Simulation summary

DFT-LDA run on monoclinic Ga5InP6 [P2] finished: computed widest gap near the Fermi level = 1.395 eV, computed gap between filled and empty levels = 1.395 eV
DFT (PBEsol) run on fergusonite lutetium niobate finished: volume = 12 Å³ per atom